DFT results

Compound, Space group, System, Method, Remark, Result
Y3InAlN5, R3m, -, r2SCAN, -, conduction-band effective mass 0.42 m0
tetragonal MgCuSTe, P4/mmm, -, AM05, -, cell volume per atom 20 Å3/atom
rhombohedral TaSi7C3Ge5, R3m, -, GFN1-xTB (tight binding), -, average DOS within approximately ±0.4 eV of the Fermi level 0.340 states/eV per atom
BaCrF6, Fm-3m, -, SCAN, doubtful: it includes the strain energy of another functional's geometry, E_f -3.3 eV per atom
Ti3Nb3Pt2, R32, -, PBEsol, -, average DOS within approximately ±0.2 eV of the Fermi level 0.651 states/eV per atom
monoclinic Ba6SSe3Te2, C2/m, -, PBEsol, -, harmonic mean of the directional hole effective masses 0.438 m0
orthorhombic Pb3CdTe4, Amm2, -, B1WC, -, calculated E_gap 0.9 eV
In4SiS4, Cc, +2% uniaxial strain along [010], SevenNet-l3i5 (machine-learned potential), -, cell volume per atom 27 Å3/atom
tetragonal Pb2CdNSb, P4/mmm, -, PBEsol, -, cell volume per atom 23 Å3/atom
monoclinic LiH2I, P21/m, "+1.5% (001) biaxial strain, out-of-plane dimension fixed", TM, -, calculated minimum direct energy gap 4.803 eV
tetragonal Gd2AgZn, P4/mmm, ε_biax = +1% in the (001) plane, r2SCAN, -, cell volume per atom 24 Å3/atom
monoclinic SnMoS4, Cm, -, r²SCAN+rVV10, -, E_f -0.6 eV per atom
trigonal Ti6Sc2N, P-3m1, -, HSE06, -, cell volume per atom 17 Å3/atom
Mg6S2SeTe3, P3m1, -, r²SCANh, -, calculated E_gap 2.7 eV
tetragonal TiMnIrCu, P42/mmc, -, r2SCAN, doubtful, elastic stiffness constant C13 162.2 GPa; elastic stiffness constant C33 275.5 GPa; elastic stiffness constant C44 114.3 GPa; maximum spin magnetic moment on a single atom 3.561 μB; Poisson's ratio ν_H in the Hill approximation 0.305; polycrystalline P-wave velocity 5.058 km/s
tetragonal Ti2Pd5Cu, I4/mmm, -, r2SCAN, -, average DOS within approximately ±0.2 eV of the Fermi level 0.692 states/eV per atom; spin polarization around the Fermi energy 83.43 %; maximum spin magnetic moment on a single atom 0.521 μB